Relaxed structures from a DFT study of these cases:
- an antiparallel bilayer of CdCl2 in AbC AcB stacking; sites lettered from the bottom, anions in capitals
- an antiparallel bilayer of CdCl2 midway between AbC AcB and AbC BaC stacking; sites lettered from the bottom, anions in capitals
- an antiparallel bilayer of CdCl2 in AbC CbA stacking; sites lettered from the bottom, anions in capitals
- an antiparallel bilayer of CdCl2 sliding from AbC AcB to AbC BaC stacking; sites lettered from the bottom, anions in capitals
- an antiparallel bilayer of CdCl2 with its upper layer shifted 1/6 of the cell's long diagonal from AbC CbA stacking; sites lettered from the bottom, anions in capitals
- an antiparallel bilayer of CdCl2 with its upper layer shifted 5/12 of the cell's long diagonal from AbC CbA stacking; sites lettered from the bottom, anions in capitals

They can include metastable forms, forms that only their symmetry keeps from distorting, and reference structures, such as a clean host or a free molecule. Many lattices were held, and may come from another functional.

A free-standing sheet (1 Cd and 2 Cl atoms), relaxed in r2SCAN+rVV10 with the lattice free:
3
Lattice="3.3017 -1.9062 0 3.3017 1.9062 0 0 0 17" pbc="T T F"
Cl 0 0 7.048
Cd 2.201 0 8.5
Cl 4.402 0 9.952

A free-standing sheet (2 Cd and 4 Cl atoms), relaxed in r2SCAN+rVV10:
6
Lattice="3.3017 -1.9062 0 3.3017 1.9062 0 0 0 24" pbc="T T F"
Cl 0 0 7.276
Cd 2.201 0 8.727
Cl 4.402 0 10.178
Cl 4.402 0 13.822
Cd 2.201 0 15.273
Cl 0 0 16.724

A free-standing sheet (2 Cd and 4 Cl atoms), relaxed in r2SCAN+rVV10 with the layers' lateral shift held:
6
Lattice="3.3017 -1.9062 0 3.3017 1.9062 0 0 0 24" pbc="T T F"
Cl 0.008 0 7.407
Cd 2.204 0 8.859
Cl 4.391 0 10.309
Cl 5.513 0 13.691
Cd 3.299 0 15.141
Cl 1.093 0 16.592

A free-standing sheet (2 Cd and 4 Cl atoms), relaxed in r2SCAN+rVV10:
6
Lattice="3.3017 -1.9062 0 3.3017 1.9062 0 0 0 24" pbc="T T F"
Cl 0 0 7.612
Cd 2.201 0 9.063
Cl 4.402 0 10.512
Cl 0 0 13.489
Cd 4.402 0 14.936
Cl 2.201 0 16.388

A free-standing sheet (2 Cd and 4 Cl atoms), relaxed in r2SCAN+rVV10 with the layers' lateral shift held:
6
Lattice="3.3017 -1.9062 0 3.3017 1.9062 0 0 0 24" pbc="T T F"
Cl 6.599 0 7.574
Cd 2.2 0 9.025
Cl 4.408 0 10.474
Cl 0.547 0 13.526
Cd 4.953 0 14.974
Cl 2.754 0 16.426

A free-standing sheet (2 Cd and 4 Cl atoms), relaxed in r2SCAN+rVV10 with the layers' lateral shift held:
6
Lattice="3.3017 -1.9062 0 3.3017 1.9062 0 0 0 24" pbc="T T F"
Cl 6.602 0 7.548
Cd 2.2 0 9
Cl 4.404 0 10.449
Cl 1.102 0 13.551
Cd 5.502 0 15
Cl 3.3 0 16.452

A free-standing sheet (1 Cd and 2 Cl atoms), relaxed in r2SCAN+rVV10:
3
Lattice="3.3017 -1.9062 0 3.3017 1.9062 0 0 0 24" pbc="T T F"
Cl 0 0 10.548
Cd 2.201 0 12
Cl 4.402 0 13.452

A free-standing sheet (1 Cd and 2 Cl atoms), relaxed in r2SCAN+rVV10:
3
Lattice="3.2786 -1.9062 0 3.2786 1.9062 0 0 0 17" pbc="T T F"
Cl 6.556 0 7.041
Cd 2.186 0 8.5
Cl 4.373 0 9.959

A free-standing sheet (1 Cd and 2 Cl atoms), relaxed in r2SCAN+rVV10:
3
Lattice="3.3248 -1.9062 0 3.3248 1.9062 0 0 0 17" pbc="T T F"
Cl 0.001 0 7.055
Cd 2.217 0 8.5
Cl 4.432 0 9.945

A free-standing sheet (1 Cd and 2 Cl atoms), relaxed in rev-vdW-DF2 with the lattice free:
3
Lattice="3.319 -1.9162 0 3.319 1.9162 0 0 0 17" pbc="T T F"
Cl 0 0 7.041
Cd 2.213 0 8.5
Cl 4.425 0 9.959

A free-standing sheet (2 Cd and 4 Cl atoms), relaxed in rev-vdW-DF2:
6
Lattice="3.319 -1.9162 0 3.319 1.9162 0 0 0 24" pbc="T T F"
Cl 0 0 7.278
Cd 2.213 0 8.737
Cl 4.425 0 10.196
Cl 4.425 0 13.804
Cd 2.213 0 15.263
Cl 0 0 16.722

A free-standing sheet (2 Cd and 4 Cl atoms), relaxed in rev-vdW-DF2 with the layers' lateral shift held:
6
Lattice="3.319 -1.9162 0 3.319 1.9162 0 0 0 24" pbc="T T F"
Cl 0.01 0 7.408
Cd 2.216 0 8.867
Cl 4.413 0 10.325
Cl 5.543 0 13.675
Cd 3.316 0 15.133
Cl 1.098 0 16.592

A free-standing sheet (2 Cd and 4 Cl atoms), relaxed in rev-vdW-DF2:
6
Lattice="3.319 -1.9162 0 3.319 1.9162 0 0 0 24" pbc="T T F"
Cl 0 0 7.603
Cd 2.213 0 9.062
Cl 4.425 0 10.519
Cl 0 0 13.481
Cd 4.425 0 14.938
Cl 2.213 0 16.397

A free-standing sheet (2 Cd and 4 Cl atoms), relaxed in rev-vdW-DF2 with the layers' lateral shift held:
6
Lattice="3.319 -1.9162 0 3.319 1.9162 0 0 0 24" pbc="T T F"
Cl 6.633 0 7.569
Cd 2.211 0 9.028
Cl 4.432 0 10.485
Cl 0.55 0 13.515
Cd 4.979 0 14.972
Cl 2.769 0 16.431

A free-standing sheet (2 Cd and 4 Cl atoms), relaxed in rev-vdW-DF2 with the layers' lateral shift held:
6
Lattice="3.319 -1.9162 0 3.319 1.9162 0 0 0 24" pbc="T T F"
Cl 6.637 0 7.544
Cd 2.212 0 9.003
Cl 4.427 0 10.46
Cl 1.108 0 13.54
Cd 5.531 0 14.997
Cl 3.318 0 16.456

A free-standing sheet (1 Cd and 2 Cl atoms), relaxed in rev-vdW-DF2:
3
Lattice="3.319 -1.9162 0 3.319 1.9162 0 0 0 24" pbc="T T F"
Cl 0 0 10.541
Cd 2.213 0 12
Cl 4.425 0 13.459

A free-standing sheet (1 Cd and 2 Cl atoms), relaxed in rev-vdW-DF2:
3
Lattice="3.2958 -1.9162 0 3.2958 1.9162 0 0 0 17" pbc="T T F"
Cl 6.591 0 7.034
Cd 2.197 0 8.5
Cl 4.395 0 9.966

A free-standing sheet (1 Cd and 2 Cl atoms), relaxed in rev-vdW-DF2:
3
Lattice="3.3422 -1.9162 0 3.3422 1.9162 0 0 0 17" pbc="T T F"
Cl 0.001 0 7.048
Cd 2.228 0 8.5
Cl 4.456 0 9.952

A free-standing sheet (1 Cd and 2 Cl atoms), relaxed in optB86b-vdW with the lattice free:
3
Lattice="3.3072 -1.9094 0 3.3072 1.9094 0 0 0 17" pbc="T T F"
Cl 0 0 7.036
Cd 2.205 0 8.5
Cl 4.41 0 9.964

A free-standing sheet (2 Cd and 4 Cl atoms), relaxed in optB86b-vdW:
6
Lattice="3.3072 -1.9094 0 3.3072 1.9094 0 0 0 24" pbc="T T F"
Cl 0 0 7.276
Cd 2.205 0 8.74
Cl 4.41 0 10.204
Cl 4.41 0 13.796
Cd 2.205 0 15.26
Cl 0 0 16.724

A free-standing sheet (2 Cd and 4 Cl atoms), relaxed in optB86b-vdW with the layers' lateral shift held:
6
Lattice="3.3072 -1.9094 0 3.3072 1.9094 0 0 0 24" pbc="T T F"
Cl 0.01 0 7.406
Cd 2.208 0 8.87
Cl 4.396 0 10.333
Cl 5.524 0 13.667
Cd 3.304 0 15.13
Cl 1.093 0 16.594

A free-standing sheet (2 Cd and 4 Cl atoms), relaxed in optB86b-vdW:
6
Lattice="3.3072 -1.9094 0 3.3072 1.9094 0 0 0 24" pbc="T T F"
Cl 0 0 7.596
Cd 2.205 0 9.06
Cl 4.41 0 10.521
Cl 0 0 13.478
Cd 4.41 0 14.94
Cl 2.205 0 16.404

A free-standing sheet (2 Cd and 4 Cl atoms), relaxed in optB86b-vdW with the layers' lateral shift held:
6
Lattice="3.3072 -1.9094 0 3.3072 1.9094 0 0 0 24" pbc="T T F"
Cl 6.609 0 7.563
Cd 2.203 0 9.027
Cl 4.417 0 10.489
Cl 0.547 0 13.511
Cd 4.961 0 14.973
Cl 2.759 0 16.437

A free-standing sheet (2 Cd and 4 Cl atoms), relaxed in optB86b-vdW with the layers' lateral shift held:
6
Lattice="3.3072 -1.9094 0 3.3072 1.9094 0 0 0 24" pbc="T T F"
Cl 6.613 0 7.537
Cd 2.204 0 9.001
Cl 4.412 0 10.463
Cl 1.104 0 13.537
Cd 5.511 0 14.999
Cl 3.306 0 16.463

A free-standing sheet (1 Cd and 2 Cl atoms), relaxed in optB86b-vdW:
3
Lattice="3.3072 -1.9094 0 3.3072 1.9094 0 0 0 24" pbc="T T F"
Cl 0 0 10.536
Cd 2.205 0 12
Cl 4.41 0 13.464

A free-standing sheet (1 Cd and 2 Cl atoms), relaxed in optB86b-vdW:
3
Lattice="3.284 -1.9094 0 3.284 1.9094 0 0 0 17" pbc="T T F"
Cl 6.567 0 7.029
Cd 2.189 0 8.5
Cl 4.38 0 9.971

A free-standing sheet (1 Cd and 2 Cl atoms), relaxed in optB86b-vdW:
3
Lattice="3.3303 -1.9094 0 3.3303 1.9094 0 0 0 17" pbc="T T F"
Cl 0.001 0 7.043
Cd 2.22 0 8.5
Cl 4.44 0 9.957

A free-standing sheet (1 Cd and 2 Cl atoms), relaxed in LDA with the lattice free:
3
Lattice="3.245 -1.8735 0 3.245 1.8735 0 0 0 17" pbc="T T F"
Cl 0 0 7.07
Cd 2.163 0 8.5
Cl 4.327 0 9.93

A free-standing sheet (2 Cd and 4 Cl atoms), relaxed in LDA:
6
Lattice="3.245 -1.8735 0 3.245 1.8735 0 0 0 23" pbc="T T F"
Cl 0 0 6.875
Cd 2.163 0 8.305
Cl 4.327 0 9.736
Cl 4.327 0 13.264
Cd 2.163 0 14.695
Cl 0 0 16.125

A free-standing sheet (2 Cd and 4 Cl atoms), relaxed in LDA with the layers' lateral shift held:
6
Lattice="3.245 -1.8735 0 3.245 1.8735 0 0 0 23" pbc="T T F"
Cl 0.006 0 7.004
Cd 2.165 0 8.435
Cl 4.319 0 9.866
Cl 5.415 0 13.134
Cd 3.243 0 14.565
Cl 1.077 0 15.996

A free-standing sheet (2 Cd and 4 Cl atoms), relaxed in LDA:
6
Lattice="3.245 -1.8735 0 3.245 1.8735 0 0 0 23" pbc="T T F"
Cl 0 0 7.217
Cd 2.163 0 8.648
Cl 4.327 0 10.079
Cl 0 0 12.921
Cd 4.327 0 14.352
Cl 2.163 0 15.783

A free-standing sheet (2 Cd and 4 Cl atoms), relaxed in LDA with the layers' lateral shift held:
6
Lattice="3.245 -1.8735 0 3.245 1.8735 0 0 0 23" pbc="T T F"
Cl 6.486 0 7.181
Cd 2.162 0 8.612
Cl 4.332 0 10.043
Cl 0.539 0 12.957
Cd 4.868 0 14.388
Cl 2.706 0 15.819

A free-standing sheet (2 Cd and 4 Cl atoms), relaxed in LDA with the layers' lateral shift held:
6
Lattice="3.245 -1.8735 0 3.245 1.8735 0 0 0 23" pbc="T T F"
Cl 6.489 0 7.15
Cd 2.163 0 8.58
Cl 4.328 0 10.012
Cl 1.083 0 12.988
Cd 5.408 0 14.42
Cl 3.244 0 15.85

A free-standing sheet (1 Cd and 2 Cl atoms), relaxed in LDA:
3
Lattice="3.245 -1.8735 0 3.245 1.8735 0 0 0 23" pbc="T T F"
Cl 0 0 10.07
Cd 2.163 0 11.5
Cl 4.327 0 12.93

A free-standing sheet (1 Cd and 2 Cl atoms), relaxed in LDA:
3
Lattice="3.2223 -1.8735 0 3.2223 1.8735 0 0 0 17" pbc="T T F"
Cl 6.443 0 7.062
Cd 2.148 0 8.5
Cl 4.298 0 9.938

A free-standing sheet (1 Cd and 2 Cl atoms), relaxed in LDA:
3
Lattice="3.2677 -1.8735 0 3.2677 1.8735 0 0 0 17" pbc="T T F"
Cl 0.001 0 7.077
Cd 2.178 0 8.5
Cl 4.356 0 9.923

A free-standing sheet (2 Cd and 4 Cl atoms), relaxed in r2SCAN+rVV10 with the layers' lateral shift held:
6
Lattice="3.3017 -1.9062 0 3.3017 1.9062 0 0 0 24" pbc="T T F"
Cl 3.3 1.899 7.489
Cd 2.2 -0.002 8.941
Cl 4.404 0.009 10.39
Cl 1.103 0.467 13.61
Cd 5.502 0.479 15.059
Cl 3.3 0.484 16.511
